First-principles data

Within r2SCAN+DMFT at 600 K with a fixed double counting, Lu3Mn3Ga2Si (P-62m) is found to have a DMFT luminous transmittance of a 10 nm thick metallic film of 32 %, a calculated paramagnetic-state gap in the dynamical mean-field theory calculation of optical properties of 0.0 eV, an optical spectral weight ratio SW_DMFT/SW_band (0.5 eV cutoff) of 59 %, an α$_{DMFT}$(λ = 5000 nm) of 17.9 per μm, a reflectivity at 5000 nm (DMFT) of 75 % and a DMFT solar absorptance of a flat surface of 46.6 %.
Within r2SCAN+DMFT at 600 K with a fixed double counting, LaMnFeSi2 (I-4m2) is found to have a DMFT luminous transmittance of a 10 nm thick metallic film of 30 %, a calculated paramagnetic-state gap in the dynamical mean-field theory calculation of optical properties of 0.0 eV, an optical spectral weight ratio SW_DMFT/SW_band (0.5 eV cutoff) of 66 %, an α$_{DMFT}$(λ = 5000 nm) of 19.8 per μm, a reflectivity at 5000 nm (DMFT) of 77 % and a DMFT solar absorptance of a flat surface of 48.2 %.
Zr$_{3}$Fe$_{8}$Sn (R3m) was studied in r2SCAN+DMFT at 600 K with a fixed double counting, where its DMFT luminous transmittance of a 10 nm thick metallic film equals 17 %, its calculated paramagnetic-state gap in the dynamical mean-field theory calculation of optical properties equals 0.0 eV, its optical spectral weight ratio SW_DMFT/SW_band (0.5 eV cutoff) equals 91 %, its α$_{DMFT}$(λ = 5000 nm) equals 27.6 per μm, its reflectivity at 5000 nm (DMFT) equals 83 % and its DMFT solar absorptance of a flat surface equals 36.1 %.
Y$_{2}$Mn$_{5}$Co$_{12}$ (R$\bar{3}$m) was studied in r2SCAN+DMFT at 600 K with a fixed double counting, where its DMFT luminous transmittance of a 10 nm thick metallic film equals 20 %, its calculated paramagnetic-state gap in the dynamical mean-field theory calculation of optical properties equals 0.0 eV, its optical spectral weight ratio SW_DMFT/SW_band (0.5 eV cutoff) equals 85 %, its α$_{DMFT}$(λ = 5000 nm) equals 32.4 per μm, its reflectivity at 5000 nm (DMFT) equals 86 % and its DMFT solar absorptance of a flat surface equals 32.4 %.
FePtO4 (Cmmm) was studied in PBEsol+DMFT at 600 K with no U on the anions, where its DMFT luminous transmittance of a 10 nm thick metallic film equals 47 %, its optical spectral weight ratio SW_DMFT/SW_band (0.5 eV cutoff) equals 48 %, its fraction of incident solar energy absorbed by the flat metal surface in DMFT equals 69 %, its α$_{DMFT}$(λ = 633 nm) equals 27.0 per μm, its reflectivity at 633 nm (DMFT) equals 33 % and its E$_{g}$ (paramagnetic, DMFT optics) equals 0.0 eV.
NbFeB (P$\bar{6}$2m) was studied in r2SCAN+DMFT at 600 K with a fixed double counting, where its DMFT luminous transmittance of a 10 nm thick metallic film equals 14 %, its calculated paramagnetic-state gap in the dynamical mean-field theory calculation of optical properties equals 0.0 eV, its optical spectral weight ratio SW_DMFT/SW_band (0.5 eV cutoff) equals 80 %, its α$_{DMFT}$(λ = 5000 nm) equals 26.2 per μm, its reflectivity at 5000 nm (DMFT) equals 80 % and its DMFT solar absorptance of a flat surface equals 41.3 %.
Mn13Ge2 (P-1) was studied in r2SCAN+DMFT at 600 K with a fixed double counting, where its DMFT luminous transmittance of a 10 nm thick metallic film equals 22 %, its calculated paramagnetic-state gap in the dynamical mean-field theory calculation of optical properties equals 0.0 eV, its optical spectral weight ratio SW_DMFT/SW_band (0.5 eV cutoff) equals 62 %, its α$_{DMFT}$(λ = 5000 nm) equals 25.0 per μm, its reflectivity at 5000 nm (DMFT) equals 82 % and its DMFT solar absorptance of a flat surface equals 39.4 %.
Within r2SCAN+DMFT at 600 K with a fixed double counting, NdCo2In (No. 51) (remark: 4f levels left out) is found to have a DMFT luminous transmittance of a 10 nm thick metallic film of 23 %, a calculated paramagnetic-state gap in the dynamical mean-field theory calculation of optical properties of 0.0 eV, an optical spectral weight ratio SW_DMFT/SW_band (0.5 eV cutoff) of 88 %, an α$_{DMFT}$(λ = 5000 nm) of 30.7 per μm, a reflectivity at 5000 nm (DMFT) of 86 % and a DMFT solar absorptance of a flat surface of 37.9 %.